Formula, Symmetry, System, Method, Remark, Result
trinickel silicide, Pm-3m, tantalum-on-nickel substitution (Ta(Ni)), DFT (r2SCAN), not checked against measurements, solution energy (against bulk Ta and bulk Ni) 1.05 eV
vanadium aluminum carbide, P6_3/mmc, "O trapped at a vacancy of Al, 2 Al and 2 V around the O atom, energy to form the vacancy counted, O2 gas as the O source, removed Al placed in a pure Al reservoir", r2SCAN+rVV10 on rescaled r2SCAN geometries, not checked against measurements, solution energy (without zero-point energy) -0.72 eV; solution energy (with zero-point energy from r2SCAN) -0.69 eV
zirconium disilicide, Cmcm, "oxygen at an interstitial site (O(i)), energetically preferred site, O with 1 Si and 1 Zr neighbors, H2O as the O source, H2 released", RPBE on rescaled r2SCAN geometries, not checked against measurements, solution energy (without zero-point energy) 1.48 eV; solution energy (with zero-point energy from r2SCAN) 1.28 eV
Ta2C, P-3m1, Cd on C's site, PBEsol on r2SCAN geometries, not checked against measurements, solution energy (against bulk Cd and diamond) 9.33 eV
tungsten, Im-3m, lanthanum substitutional (La(W)), optB86b-vdW on r2SCAN geometries, not checked against measurements; may not be converged with the cell's size, solution energy (against bulk La) 3.73 eV
iridium oxide, P4_2/mnm, cobalt-on-iridium substitution (Co(Ir)), PBEsol on r2SCAN geometries, not checked against measurements, solution energy (against bulk Co and bulk Ir) -0.36 eV
aluminum, Fm-3m, potassium substitutional (K(Al)), RPBE on r2SCAN geometries, not checked against measurements, solution energy (against bulk K) 3.13 eV
niobium disilicide, P6_222, "iridium-on-silicon substitution (Ir(Si)), chemical-potential range limited by precipitation of the pure elements or by vacancies forming spontaneously, without other compounds as competing phases", DFT (r2SCAN), not checked against measurements, "solution energy (Nb-rich, Ir from bulk Ir) 0.57 eV; solution energy (Si-rich, Ir from bulk Ir) 1.37 eV"
low-density amorphous SiO2 network, -, "one NO molecule, most stable site in a single supercell, center 3.03 Å from the nearest unperturbed host atom, shortest guest–host distance d(N–O) = 2.90 Å", rev-vdW-DF2 on r2SCAN+rVV10 geometries, not checked against measurements; the glass is a bond-switching model; the search can miss sites where the gas takes an electron or reacts, "solution energy (from the free gas, negative if bound) -0.24 eV"
interstitial Mg in amorphous Hf41Si11N48, -, "largest-void insertion with ionic relaxation, mean of the per-site values", RPBE on r2SCAN geometries, not checked against measurements; a learned potential made the glass, solution energy (against bulk Mg) 0.63 eV
NbC, Fm-3m, "O trapped at a vacancy of C, O next to 6 Nb, including the vacancy's formation, O taken from H2O with release of H2, removed C referred to the pure element", PBEsol on rescaled r2SCAN geometries, "not checked against measurements; the defect's cell may have distorted, which slightly raises its energy", solution energy (without zero-point energy) -0.14 eV; solution energy (with zero-point energy from r2SCAN) -0.38 eV
titanium carbide, Fm-3m, "palladium-on-titanium substitution (Pd(Ti)), chemical-potential range limited by precipitation of the pure elements or by vacancies forming spontaneously, without other compounds as competing phases", PBEsol on r2SCAN geometries, not checked against measurements, "solution energy (Ti-rich, Pd from bulk Pd) 3.75 eV; solution energy (C-rich, Pd from bulk Pd) 3.08 eV"
Si52N56H16 supercell representing Si-rich amorphous SiN:H with 13 at% H, -, "one Ar atom, most stable site in a single supercell, center 2.57 Å from the nearest unperturbed host atom, shortest guest–host distance d(Ar–H) = 2.66 Å", r2SCAN+rVV10, not checked against measurements; the glass is a bond-switching model, "solution energy (from the free gas, negative if bound) -0.20 eV; zero-point correction to the solution energy 0.02 eV"
ZrC, Fm-3m, interstitial Na, optB86b-vdW on r2SCAN geometries, not checked against measurements, solution energy (against bulk Na) 7.69 eV
extra La atom in densified amorphous SiO2, -, "charge q = +2, E_F − E_VBM = E_g/2, mean of the per-cell minimum-energy sites", DFT (r2SCAN), not checked against measurements; the glass is a bond-switching model, solution energy (against bulk La) -0.87 eV; solution energy (against a free La atom) -4.80 eV
tantalum nitride, P-6m2, "germanium-on-tantalum substitution (Ge(Ta)), chemical-potential range limited by precipitation of the pure elements or by vacancies forming spontaneously, without other compounds as competing phases", RPBE on r2SCAN geometries, not checked against measurements, "solution energy (Ta-rich, Ge from bulk Ge) 4.20 eV; solution energy (N-rich, Ge from bulk Ge) 2.31 eV"
N5 Ta4, I4/m, "indium-on-nitrogen substitution (In(N)), most stable of the symmetry-inequivalent sites, chemical-potential limits from the pure elements or the onset of spontaneous vacancies, other compounds neglected", RPBE on r2SCAN geometries, not checked against measurements, "solution energy (Ta-rich, In from bulk In) 4.22 eV; solution energy (N-rich, In from bulk In) 5.64 eV"
molybdenum phosphide, P-6m2, "nickel-on-phosphorus substitution (Ni(P)), chemical-potential range limited by precipitation of the pure elements or by vacancies forming spontaneously, without other compounds as competing phases", optB86b-vdW on r2SCAN geometries, not checked against measurements, "solution energy (Mo-rich, Ni from bulk Ni) 1.08 eV; solution energy (P-rich, Ni from bulk Ni) 2.46 eV"
tungsten carbide, P-6m2, "sulfur at an interstitial site (S(i)), minimum-energy configuration, S uptake from S2 gas", r2SCAN+rVV10 on rescaled r2SCAN geometries, not checked against measurements, solution energy (without zero-point energy) 5.18 eV; solution energy (with zero-point energy from r2SCAN) 5.25 eV
an extra Mn atom in amorphous Si3N4, -, "charge +1, Fermi level at mid-gap, mean over cells' lowest sites", DD-PBE0 on r2SCAN geometries, not checked against measurements; a learned potential made the glass; the guest binds to a flaw of the glass in some cells, solution energy (against a free Mn atom) -2.49 eV
tantalum, Im-3m, "boron at an interstitial site (B(i)), lowest-energy site, B coordinated by 6 Ta, relative to α-rhombohedral B", r2SCAN+rVV10 on rescaled r2SCAN geometries, the same calculation in r2SCAN missed its lab check on heats of solution, solution energy (without zero-point energy) -0.06 eV
WN, Pm-3m, Be on W's site, PBEsol on r2SCAN geometries, not checked against measurements, solution energy (against bulk Be and bulk W) 2.11 eV
Ta5N6, P63/mcm, "Sc on Ta's site, the lowest of the inequivalent sites", RPBE on r2SCAN geometries, not checked against measurements, solution energy (against bulk Sc and bulk Ta) -2.60 eV
rhodium silicide, Pnma, lithium at an interstitial site (Li(i)), optB86b-vdW on r2SCAN geometries, not checked against measurements, solution energy (against bulk Li) 0.89 eV